First-principles data

Crystal	Space group	Case	Method	Calculated bandgap energy [eV]	experiment
Sc3As2Se	P6_3/mmc, #194	-	vdW-DF-cx	0.00	-
karrooite (MgTi2O5)	Cmcm, #63	[010]–[100] shear strain: +3.6%	EV93	2.95	unstrained MgTi2O5 (pseudobrookite, Cmcm): band gap = 3.4 eV
AuAgGe4P4	P2/c	-	HSE	0.00	-
yttrium gallium nitride Y5Ga3N8	C222, #21	-	HSE	2.19	-
barium niobium titanium oxide Ba3Nb2TiO9	P-3m1, #164	at p = 5 GPa	HSE	0.00	-
Ag2Ga2SSe3	P1, #1	-	HSE	1.67	-
MgZn4S4Te	I-4m2, #119	-	HSE	2.19	-
Be2BO3H	R-3c, #167	under biaxial strain of +3% in the (0001) plane	HSE	7.51	-
Ni-Cu-In compound Ni2CuIn5	Imm2, #44	at p = 4 GPa	WC	0.00	-
Lu-Au compound LuAu2	P6/mmm, #191	uniaxial [0001] strain of +1.2%	HSE	0.00	-
Cu-Pd-In compound CuPd4In	Cmmm, #65	-	PBEsol+DMFT	0.00	-
barium tin sulfide Ba5SnS6	C2/m, #12	under biaxial strain of +3% in the (100) plane	AM05	2.22	-